Within DFT (PBEsol), W₃Nb₂Zr in P4/mmm (with the lattice vectors of MoNb₂W₃) (remark: without LO-TO splitting) is found to have a top zone-centre optical mode of 263 cm-1.

Within rSCAN, HfOsIrAl in F-43m is found to have a calculated E_g (direct) of 0.507 eV.

Within r2SCAN meta-GGA, AgSb in Fm-3m is found to have a crystal density of 8.055 g/cc, an avg. NN distance r_NN of 2.871 Å, an a of 5.742 Å and an Ag-site bond length averaged over the 6 nearest neighbours of 2.871 Å.

Within rVV10, Zr₂S₃Te in P3m1 is found to have an average volume per atom of 25.4 Å^3/atom.

Within RS-DDH, Ag₂B₂TeS₂Se in C2 is found to have a calculated E_g (direct) of 2.212 eV.

Within HLE16, GaClBrI in P2₁/m is found to have an orientationally averaged electronic relative permittivity ε_r,∞ of 2.378 and an orientationally averaged refractive index in the long-wavelength limit of 1.542.

ZrPdNiSn in F-43m was studied in HSE06 hybrid DFT, where its average volume per atom equals 16.6 Å^3/atom.

Within DFT (PBEsol), ZnY₂Si in Amm2 (with the lattice vectors of Y₂ZnAl) is found to have a N(E) within ~0.2 eV of E_F of 1.203 states/eV per atom, a ⟨v_F⟩ of 2.464 10⁵ m/s, a direction-averaged ω_p of 3.418 eV and a mean ρ_0 × λ over crystal directions of 13.84 10⁻¹⁶ Ω m².

Within DFT (PBEsol), YAg4Zn2 in I4/mmm is found to have a calculated E_g of 0.00 eV.

AlMoW₄ in P4/mmm was studied in r2SCAN meta-GGA, where its enthalpy of formation equals 0.10 eV atom⁻¹.

Within WC, TlCaCsF₄ in I4mm is found to have an enthalpy of formation of -2.89 eV atom⁻¹.

Within optPBE-vdW, ZnGeSb in P-3m1 is found to have an average volume per atom of 28.2 Å^3/atom.